Calculated properties

Compound  Space group  Case  Theory  Cleavage energy [J/m²]
SnSb2Te4  R-3m  ultrathin sheet, N = 2 layers  rVV10  0.45
SnF4 (tin(IV) fluoride)  I4/mmm  ultrathin sheet, 1-layer  r2SCAN+D3(BJ)  0.47
BiSbSTe2  R3m  ultrathin sheet, N = 3 layers  PET-OMAD-S+D3(BJ) (machine-learned potential)  0.92
AuBiAsBr  R3m  ultrathin sheet, 1-layer  PBE+D3(BJ)  0.42